Computed values

aluminum (space group Fm-3m, No. 225), Ge substituting for Al at the unstable stacking fault for 1/6[11-2] slip on (111)
functional: r²SCAN
remark: not checked against measurements
segregation energy at the site closest to the fault plane (negative = bound): -0.113 eV
Δγ per 1% of sites (dilute random solution estimate): -6.4 mJ/m²

single Zn-for-Ir substitution 0.8 Å under the terminating Si plane of IrSi(011), axes b < a < c
functional: BEEF-vdW on rescaled rev-vdW-DF2 geometries
remark: the same calculation in rev-vdW-DF2 missed its lab check on pure metals; reference state: a whole plane shifted sideways, so it may depend on the slab's size
seg. energy (ref. like site at depth 3.5 Å, negative favors this site): -0.38 eV

Ag (space group Fm-3m), Ni on Ag's site at the coherent twin boundary on (111)
functional: r²SCAN
remark: not checked against measurements
segregation energy at the site closest to the fault plane (negative = bound): 0.020 eV
ΔE_seg (most favorable site near the fault, negative = segregation favored): 0.011 eV

niobium (space group Im-3m, No. 229), W substituting for Nb at the (112) coherent twin boundary, after sliding sideways from the ideal structure
functional: RPBE on r2SCAN geometries
remark: not checked against measurements
segregation energy at the site closest to the fault plane (negative = bound): 0.125 eV
ΔE_seg (most favorable site near the fault, negative = segregation favored): 0.021 eV

AlAs (space group F-43m), interstitial Cu at the antiphase boundary on (110), after sliding sideways from the ideal structure, charge +1
functional: PBEsol on r2SCAN geometries
remark: not checked against measurements
segregation energy for the most stable site in the planar fault, with negative values meaning binding: -0.122 eV

copper (space group Fm-3m, No. 225), Mo substituting for Cu at the unstable stacking fault for 1/2[1-10] slip on (110)
functional: PBEsol on r2SCAN geometries
remark: not checked against measurements
segregation energy at the site closest to the fault plane (negative = bound): 0.114 eV
ΔE_seg (most favorable site near the fault, negative = segregation favored): -0.068 eV

RuAl (space group Pm-3m), Fe on Ru's site at the antiphase boundary on (110), with a shift of 1/2[1-11], after sliding sideways from the ideal structure
functional: RPBE on r2SCAN geometries
remark: not checked against measurements
segregation energy at the site closest to the fault plane (negative = bound): 0.119 eV
ΔE_seg (most favorable site near the fault, negative = segregation favored): -0.023 eV

gallium phosphide (space group F-43m, No. 216), nitrogen replacing phosphorus at the intrinsic stacking fault on the (111) plane, charge 0
functional: r2SCAN (VASP)
remark: not checked against measurements
segregation energy at the site closest to the fault plane (negative = bound): 0.033 eV
ΔE_seg (most favorable site near the fault, negative = segregation favored): 0.008 eV
change in the fault energy per 1% of sites (of the P sites, estimated for a dilute random solution): -0.4 mJ/m²

gallium nitride (space group P63mc, No. 186), B_Ga at the (10-10) IDB* inversion domain boundary, charge 0
functional: r²SCAN
remark: not checked against measurements
segregation energy at the site closest to the fault plane (negative = bound): -0.182 eV

silicon carbide (space group P63mc, No. 186), substitutional Ge on the C site at the (4,2) single Shockley stacking fault on the (0001) plane, 6H polytype, Zhdanov numbers counted towards the Si face, charge 0
functional: r²SCAN
remark: not checked against measurements
segregation energy at the site closest to the fault plane (negative = bound): 0.005 eV
ΔE_seg (most favorable site near the fault, negative = segregation favored): 0.004 eV

tantalum (space group Im-3m, No. 229), Fe substituting for Ta at the (112) coherent twin boundary, after sliding sideways from the ideal structure
functional: PBEsol on r2SCAN geometries
remark: not checked against measurements; this method finds another magnetic state
segregation energy at the site closest to the fault plane (negative = bound): 0.148 eV
ΔE_seg (most favorable site near the fault, negative = segregation favored): 0.019 eV

rhodium (space group Fm-3m, No. 225), Se substituting for Rh at the unstable stacking fault for 1/6[11-2] slip on (111)
functional: RPBE on r2SCAN geometries
remark: not checked against measurements
segregation energy at the site closest to the fault plane (negative = bound): -0.293 eV

ruthenium (space group P63/mmc, No. 194), Ti substituting for Ru at the (10-12) coherent twin boundary
functional: r²SCAN
remark: not checked against measurements
segregation energy at the smaller site in the fault plane (negative = bound): -0.200 eV
ΔE_seg (most favorable site near the fault, negative = segregation favored): -0.394 eV

AlN (space group F-43m), Ge on Al's site at the intrinsic stacking fault on (111), charge +1
functional: PBEsol on rescaled r2SCAN geometries (VASP)
remark: not checked against measurements; uncertain by about 0.02 eV from the potential step across the fault
dopant segregation energy at the site closest to the fault plane, taken from the side of the polar fault with the lower dopant energy, negative values meaning segregation is favored: 0.297 eV
minimum segregation energy over sites near the planar fault, for the side of the polar fault on which the defect has the lower energy, negative if bound to the fault: 0.085 eV

IrAl (space group Pm-3m, No. 221), Ru substituting for Al at the (110) antiphase boundary, with a shift of 1/2[1-11], after sliding sideways from the ideal structure
functional: PBEsol on r2SCAN geometries
remark: not checked against measurements; the guest's magnetic state differs between sites; this method finds another magnetic state
segregation energy at the site closest to the fault plane (negative = bound): -0.605 eV

germanium (space group Fd-3m, No. 227), Te_Ge at the (111) extrinsic stacking fault, charge 0
functional: PBEsol on r2SCAN geometries
remark: not checked against measurements; the reference site may not be converged; a lower structure may be missing
segregation energy at the site closest to the fault plane (negative = bound): -0.172 eV
ΔE_seg (most favorable site near the fault, negative = segregation favored): -0.170 eV

CoSi(100) slab with one S atom substituted at the Co site 0.1 Å below its Co/Si-terminated surface, S relaxes off the site
functional: RPBE on rescaled rev-vdW-DF2 geometries
remark: the same calculation in rev-vdW-DF2 missed its lab check on pure metals; metastable, as the impurity lies lower away from the site
seg. energy (ref. like site at depth 4.3 Å, negative favors this site): -4.49 eV

InN (space group P63mc), O on N's site at the inversion domain boundary of the type IDB* on (10-10), charge +1
functional: r²SCAN
remark: not checked against measurements
segregation energy at the site closest to the fault plane (negative = bound): -0.159 eV

gold (space group Fm-3m, No. 225), silicon replacing gold at the intrinsic stacking fault on the (111) plane
functional: PBEsol on rescaled r2SCAN geometries (VASP)
remark: not checked against measurements; a lower structure may be missing
segregation energy at the site closest to the fault plane (negative = bound): -0.047 eV

silicon (space group P63/mmc, No. 194), interstitial Cu at the I3 (T2) stacking fault on (0001), charge +1
functional: r2SCAN (VASP)
remark: not checked against measurements
segregation energy at the most favorable site in or next to the fault (negative if bound): -0.009 eV

zinc oxide (space group P63mc, No. 186), H_i at the (10-10) IDB*, charge +1
functional: HSE06 on r2SCAN geometries
remark: not checked against measurements
segregation energy for the most stable site in the planar fault, with negative values meaning binding: -0.364 eV

Cl substituting for one Mo atom at a depth of 1.7 Å in Si-terminated hexagonal MoSi2(10-11), Cl relaxes off the site
functional: rev-vdW-DF2
remark: this method missed its lab check on pure metals; a host atom moved far off its site; metastable, as a structure with a displaced host atom lies lower; reference state: a host atom moved far off its site
seg. energy (ref. like site at depth 4.6 Å, negative favors this site): -3.53 eV

zinc selenide (space group F-43m, No. 216), Te substituting for Se at the (111) coherent twin boundary, a rotation twin, charge 0
functional: r²SCAN
remark: not checked against measurements
segregation energy at the site closest to the fault plane (negative = bound): -0.004 eV
Δγ per 1% of sites (dilute random solution estimate): 0.0 mJ/m²

Mo (space group Im-3m), Si on Mo's site at the top of the slip by 1/2[11-1] on (112)
functional: RPBE on r2SCAN geometries
remark: not checked against measurements
segregation energy at the site closest to the fault plane (negative = bound): -0.733 eV